First-principles data

| Crystal | Symmetry | System | Theory | Remark | Result |
|---|---|---|---|---|---|
| the reaction Ir(Me-amd)(CO)2* → Ir(Me-amd)(CO)* + CO* on Ir(111) precovered with 11.2 Al per nm² | - | 1.61 nm² cell, Me-amd: N,N'-dimethylacetamidinate | RPBE//rev-vdW-DF2 | the barrier may be far too high, as the path may not begin at the reactant's lowest pose; the surface itself rearranges; the search may have missed a lower arrangement of the layer; it binds differently on the clean surface | change in apparent activation energy relative to the clean surface, both measured from the gas phase 0.27 eV |
| the gas-phase dissociative electron attachment e⁻ + CrCp(OH) → Cr(OH)⁻ + Cp | - | - | ωB97M-V//ωB97X-D3(BJ) | not checked against measurements | 0 K thermochemical threshold energy 2.54 eV |
| the reaction cyclo[CH2CH2CH2CH2CH2]* → cyclo[CH2CH2CH2CH2CH]* + H* on Al-terminated Ni2Al3(10-11) | - | - | optB88-vdW//rev-vdW-DF2 | not checked against measurements | reaction energy for separately adsorbed reactants and products -0.52 eV |
| I-substituted 2H-MoTe2 (P63/mmc, 2.08% of Te replaced, N_I = 5.4×10²⁰ cm⁻³) | - | periodically doped bulk layered solid, neutral dopants, cell held at the pristine r2SCAN+rVV10 size and shape, no spin-orbit interaction | r²SCAN on r²SCAN+rVV10 geometries | not checked against measurements | relative band velocity at EF (doped/undoped, with the dopant-array band-folding correction) 0.97; unfolded spectral weight at the Fermi level 75 %; fraction of the band's weight on iodine at the Fermi surface 2.1 %; pre-doping band weight on the replaced atom at EF 0.5 % |
| N dangling bond back-bonded to two Si with F added, near the interface of Si3N4 with the polar faces of GaN | - | 1.8 Å deep in a-Si3N4 on N-face GaN (000-1), interface 2 | HISS | one site in one model; the site was built around H, so may be tight; a lower structure may be missing; the passivant doesn't stay bonded at the defect; the defect moves or rebonds away from this site; not checked against measurements | defect passivation energy with a reservoir of F2 molecules and a mid-gap Fermi level in GaN (negative for an exothermic reaction) -2.65 eV; ΔEr of passivation by HF releasing 1/2 H2 (ΔEr < 0 exothermic), EF = midgap of GaN 0.39 eV |
| (110)-oriented IrO2 with a clean surface | - | etch step SF6(g) → 3 F (each on 1 Ir) + SF3 (on 1 O) (SF6 breaking its S-F bond), simulation cell with a 1.20 nm² cross-section parallel to the surface | r²SCAN+rVV10 | not checked against measurements; a structure isn't fully relaxed | activation barrier relative to the adsorbed state 0.16 eV; transition-state energy relative to the separated reactants -0.53 eV; reverse barrier 3.70 eV; overall barrier (largest rise from any state to a later one) 0.16 eV |
| SiCl2CH3* → SiClCH3* + Cl* on the Ni/Si-terminated NiSi(010) surface (lattice parameters b < a < c) | - | - | rev-vdW-DF2 | - | silicon-chlorine distance in the activated complex (bond being broken) 2.55 Å; modulus of the imaginary harmonic frequency of the transition structure on a rigid slab 139 1/cm; net QTAIM charge on the adsorbate in the transition state -0.56 e; ZPE correction to the forward barrier -0.03 eV |
| amorphous In-Ga-Zn-O (In:Ga:Zn = 3:1:1) | - | O atom (bonded to 1 In, 1 Ga and 2 Zn; 3.43 Å from the defect) at interstitial H (charge +1; as a hydroxyl; nearest metals Ga at 2.4 Å, Zn at 2.4 Å, Zn at 2.7 Å, In at 3.0 Å and In at 3.2 Å) | r²SCAN | such values missed their lab check; a learned potential made the glass | oxygen-17 quadrupolar coupling C_Q -1.83 MHz; EFG tensor asymmetry 0.41 |
| bare Ta(110) | - | ordered monolayer of the phosphonic acid C11H25O3P (R-PO(OH)2 → RPO3H* + ½ H2, R = undecyl), 5.21 molecules per nm², 2 per cell | optB88-vdW on rev-vdW-DF2 geometries | this kind of calculation missed its lab check; such changes were mostly too negative; noisy by about 0.05 eV | overlayer-induced change in work function ΔW -2.75 eV |
| the reaction Co(Me-amd)2* → Co(CH3NC(CH3)NCH2)(Me-amd)* + H* on Co/Si-terminated CoSi(100) precovered with 5.1 CH3 per nm² | - | 1.56 nm² cell, Me-amd: N,N'-dimethylacetamidinate | harmonic transition-state theory on r²SCAN+rVV10//rev-vdW-DF2 | the same calculation in rev-vdW-DF2 missed its lab check on clean surfaces' barriers; the energy of spin polarization is rev-vdW-DF2's; the slab's lower magnetic state isn't used; may be too fast, as any rise to the separated fragments isn't counted; may be bound too weakly, as this method favours another spin | decadic logarithm of the forward rate coefficient in s⁻¹ at 200 °C 1.8; decadic logarithm of the forward rate coefficient in s⁻¹ at 300 °C 3.7; decadic logarithm of the forward rate coefficient in s⁻¹ at 400 °C 5.0 |
| the transition state in the aqueous cleavage of the Si-O bond of Si(C(CH3)3)(CH3)2-OSiH3 (a cluster model of a silylated oxide or low-k film) by HF | - | 3 further explicit waters, etchant at 1 mol/L, direct path with no adduct; at this point: Si-F forms, Si-O breaks and 4 H transfers | B3LYP-D4/C-PCM | - | Si–O(leaving group) distance 1.924 Å; absolute value of the imaginary frequency 549 1/cm; length of the forming Si–F bond 1.883 Å; attack angle relative to the bond to the leaving group 166 degrees |
| β-Si3N4(0001) surface with 6.0 NH2 groups and 6.0 NH groups per nm² | - | etch step (*N)2(*NH)SiF + HF(g) + H2O(g) → (*N)2SiF2···*NH2 + H2O(g) (HF adding across the Si-N back bond (to *NH), with H2O as the proton's relay; biaxially strained by -2%), computational cell spanning 1.44 nm² in the surface plane | RPBE//r²SCAN+rVV10 | not checked against measurements; other bonds change too | energy of reaction for infinitely separated reactants and products 0.78 eV; energy change on forming the adsorbed products from the separated reactants 0.69 eV; E_des of the gaseous product 0.10 eV |
| α-AlF3(01-12) with one added AlF3 unit | - | reaction Al(OiPr)3* → Al(OiPr)3(g) at the added Al atom (originally bonded to 5 F), 1.92 nm² cell | HSE06-D3(BJ)//r²SCAN+rVV10 | not checked against measurements | desorption energy of the etching product 4.59 eV |
| diffusion of Al along the (11-21)[1-100] symmetric tilt GB in hcp Ru | - | - | RPBE | the same calculation in r2SCAN missed its lab check | activation enthalpy of diffusion in the [1-100] direction, including any defect formation enthalpy 2.97 eV; activation enthalpy of diffusion in the [11-2-6] direction, including any defect formation enthalpy 2.97 eV; activation energy in the easiest direction minus the bulk value -1.46 eV; activation enthalpy of s·δ·Dgb relative to volume diffusion, lowest-energy direction -1.99 eV |
| monoclinic gallium sesquioxide | - | Zn_Ga-Al_Ga, charge +1, spin 1, on the Ga site with 4 O at a mean 1.84 Å and the Ga site with 6 O at a mean 2.00 Å, about C1 symmetry, nucleus: O with 1 Ga at 1.92 Å, 1 Al at 1.97 Å and 1 Zn at 2.02 Å, with the most spin | r²SCAN on HSE06 geometries | - | quadrupolar coupling constant χ of oxygen-17 -7.87 MHz; spin-up minus spin-down electron count in the atom's Voronoi cell 0.624 electrons |
| Al(C2H5)3* → Al(C2H5)2* + C2H5* on the Al/Co-terminated CoAl(110) surface with 14.3 preadsorbed Al atoms/nm² | - | 0.91 nm² of surface per periodic cell | RPBE//rev-vdW-DF2 | an adsorbed state may be short-lived; it may split as it lands; the saddle has no imaginary mode on a rigid slab; the top lies below the separated reactants or products | energy barrier for the surface reaction from the adsorbed initial state -0.01 eV |
| Si-C scission in SiF3-CH2F by H3O⁺-mediated hydrolysis in water, modelling a low-k film before or after plasma exposure | - | associative pathway, 3 additional explicit waters, etchant concentration 1 mol/L | r²SCAN-D4/SMD//B3LYP-D4 | this method missed its lab check; the change with temperature is unreliable; probably too high, as the hydronium must stay beside the bond | log₁₀(k_TST/s⁻¹) per bond (80 °C, [etchant] = 1 M) -10.7; log₁₀(k_TST/s⁻¹) per bond (160 °C, [etchant] = 1 M) -8.4 |
| single Au adatom on monolayer WS2 | - | - | r²SCAN+rVV10 | this method missed its lab check on metal adatoms | adatom binding energy relative to the free atom (negative = bound) -0.964 eV |
| gaseous Nb(NtBu)(NEt2)2 | - | name: (tert-butylimido)bis(diethylamido)niobium | binary-encounter-Bethe (BEB) theory on G0W0 levels//ωB97X-D3(BJ) | not checked against measurements | maximum total ionisation cross section by electron impact 50.1 Å²; electron kinetic energy at the ionisation cross-section peak (E_peak) 71 eV |
| carborundum | F-43m, No. 216 | under (110)[001] shear, all other stress components relaxed | r²SCAN | - | true stress in shear at 1.4% strain 3.69 GPa; true stress in shear at 3.5% strain 9.19 GPa; true stress in shear at 7% strain 18.3 GPa; true stress in shear at 10.5% strain 27.1 GPa; true stress in shear at 14% strain 35.7 GPa; true stress in shear at 17.5% strain 43.6 GPa |
| amorphous HfO2 bearing 6.7 OH groups per square nanometer | - | N atom (in C8H24N4Ta; bonded to 2 C and Ta; one of 3 alike) of the adsorbed product of the step O-H* + Ta(NMe2)5 → O-Ta(NMe2)4* + HNMe2, areal coverage of 0.84 per square nanometer | HSE06 ΔSCF on r²SCAN+rVV10 geometries | its lab check passed, but had no case like this; one small patch, and a learned potential made the glass; the product may have lower forms | N 1s binding energy (referenced to the vacuum level of the adsorbate-free surface, calibrated to one measured line) 402.81 eV |
| wurtzite aluminium nitride | - | Ti_Al, net spin moment: 1 μB for charge 0, 2 μB for charge -1 | DD-r²SCAN | - | (-1/0) defect level above the top of the valence band 5.35 eV; (-1/0) defect level below the bottom of the conduction band 1.30 eV |
| adsorbed Al(Me-amd)(C2H5) on the aluminum-terminated (100) face of NiAl | - | Me-amd: N,N'-dimethylacetamidinate | rev-vdW-DF2 | this method missed its lab check | ΔE_form (ref. Al(s), CH4(g), NH3(g), H2(g)) 1.88 eV |
| Mo(110)(2×1)-O at half-monolayer coverage, threefold-hollow sites | - | one impact of a neutral 50 eV Ar atom, incident at 55° from the normal, on a line that passes 1.28 Å from O 1.1 Å above the top and 1.56 Å from Mo at the top, slab at 0 K, at the moment of the greatest force on the projectile | r²SCAN molecular dynamics | one trajectory, not a mean | projectile force F_proj 19.2 eV/Å; internuclear distance between the projectile and the closest O atom 1.68 Å; depth z of the projectile (z = 0 at the topmost host atom, z > 0 below) -1.70 Å; kinetic energy of the projectile 30.50 eV |